First-principles data

Within DFT-LDA, In2PdLu6 in P-62m is found to have a density of states within about 0.2 eV of the Fermi level of 1.301 states/eV per atom.
ordered InAs0.375Sb0.625 in R3m was studied in OFR2 (remark: doubtful: it includes the strain energy of another functional's geometry), where its formation energy equals -0.21 eV/atom.
TiW2Cu in P4mm was studied in GGA-PBEsol, where its volume equals 14.7 Å³/atom.
Within r2SCAN meta-GGA, Al4Y3GdO12 in Pm (remark: doubtful) is found to have a hole mass (harmonic mean over directions) of 1.077 m_e.
Cd2Sn4Se5Te in P3m1 was studied in PET-OMAD-S (machine-learned potential), where its bulk modulus equals 54 GPa.
Ga5Pt2 in R-3m was studied in PET-OMAD-S (machine-learned potential), where its shear modulus (Hill average) equals 17.00 GPa, its Young's modulus (Hill average) equals 48.14 GPa, its elastic constant C11 equals 97.78 GPa, its elastic constant C12 equals 84.20 GPa, its elastic constant C13 equals 78.61 GPa and its elastic constant C33 equals 222.0 GPa.
SnZnCu2S2Se2 in P1 was studied in HLE16, where its hole mass (harmonic mean over directions) equals 0.485 m_e.
Within WC, Pt4Co5 in I4/mmm is found to have a net magnetic moment of 1.16 μB/atom.
Within PET-MAD-S 1.6 (machine-learned potential), TiWCSi in R3m (+2.4% biaxial strain in the (0001) plane) is found to have a volume of 13.3 Å³/atom.
SnCs2O2 in P-1 was studied in GGA-PBEsol, where its mean electron effective mass equals 0.79 m_e.
Within MS-PBEl, PtIrBa2O6 in P-3m1 is found to have a density of states within about 0.2 eV of the Fermi level of 0.873 states/eV per atom.
Ba2MgSeO6 in Fm-3m was studied in r2SCAN meta-GGA, where its onset of strong absorption (10 per μm) equals 6.315 eV, its reflectance at 589 nm equals 13.66 %, its refractive index at 589 nm equals 2.163, its extinction coefficient at 589 nm equals 0.126, its refractive index at 193 nm equals 2.582 and its extinction coefficient at 193 nm equals 0.272.
Within MEAM (force field), Ni5Co in C2/m (-2% isotropic strain within the (001) plane) is found to have a volume of 10.7 Å³/atom.
WNbTa2Se8 in Pmm2 (+4.5% isotropic strain within the (010) plane) was studied in rev-vdW-DF2, where its volume equals 23.3 Å³/atom.
Au6Ag2GeSb in C2 was studied in HISS, where its volume equals 18.3 Å³/atom.
BiIn2Au6 in C2/m was studied in r²SCAN+SOC, where its formation energy equals -0.02 eV/atom.
Within MACE-MPA-0 (machine-learned potential), PdFe in Pmma is found to have a shear modulus (Hill average) of 47.61 GPa, a Young's modulus (Hill average) of 130.1 GPa, a Poisson's ratio (Hill average) of 0.366, a longitudinal speed of sound in a polycrystal of 4.840 km/s, a transverse speed of sound in a polycrystal of 2.224 km/s and an elastic Debye temperature of 309.6 K.
Within GGA-PBEsol, tetragonal SrSnO3 in I4/mcm (at 1.5 GPa) is found to have a median energy of the optical transitions of 8.629 eV.
Ge3Si in C2/m (+1% uniaxial strain along [100]) was studied in GGA-PBEsol (remark: doubtful: the gap is so narrow that the bands may be inverted), where its mean electron effective mass equals 0.11 m_e.
RbKP6 in P4/mcc was studied in r2SCAN meta-GGA, where its mean electron effective mass equals 0.53 m_e.
Within GGA-PBEsol, WLuF6 in Fm-3m is found to have a density of states within about 0.2 eV of the Fermi level of 1.639 states/eV per atom, a shear modulus (Hill average) of 25.17 GPa, a Young's modulus (Hill average) of 69.59 GPa, an elastic constant C11 of 263.4 GPa, an elastic constant C12 of 15.90 GPa and an elastic constant C44 of 0.38 GPa.
Within GGA-PBEsol, BaAu4Sb2 in R-3m is found to have a volume of 23.6 Å³/atom.
CdLiLaAs2 in P3m1 was studied in SCAN, where its calculated smallest direct gap equals 1.263 eV.
ordered GeSe0.5Te0.5 in P4/mmm was studied in GGA-PBEsol (remark: without LO-TO splitting), where its highest zone-center phonon frequency equals 104 cm-1.
Within EAM (force field), Fe4Cu3Pt2 in Imm2 (remark: doubtful: it relaxed to a cell whose proportions differ from the given one's by over 8%; without LO-TO splitting) is found to have a highest zone-center phonon frequency of 277 cm-1.
CoIr2Mo in Ama2 (uniaxial ε_[100] = +3%, ε⊥ = 0) was studied in GGA-PBEsol, where its net magnetic moment equals 0.14 μB/atom.
Within DFT-LDA, Co4PtAl5 in P4/mmm is found to have a density of states within about 0.2 eV of the Fermi level of 0.360 states/eV per atom.
Within r2SCAN meta-GGA, Ta2Al3 in I4/mmm is found to have a density of states within about 0.2 eV of the Fermi level of 0.745 states/eV per atom.
Within GGA-PBEsol, A15 Cr3Si (under biaxial strain of +3% in the (001) plane, other dimensions fixed) is found to have a calculated band gap of 0.00 eV. Experimentally, unstrained Cr3Si (A15, Pm-3n) has a band gap of 0 eV (metallic, no gap).
CdAu2SiS3Se in Cm was studied in evGW0@r²SCAN, where its calculated smallest direct gap equals 1.821 eV and its median energy of the optical transitions equals 5.785 eV.
Within r2SCAN meta-GGA, Co3Ge in Fm-3m is found to have a net magnetic moment of 1.10 μB/atom.
Hf3ZrS7Se in P3m1 was studied in r²SCAN+D3(BJ), where its mean electron effective mass equals 0.72 m_e.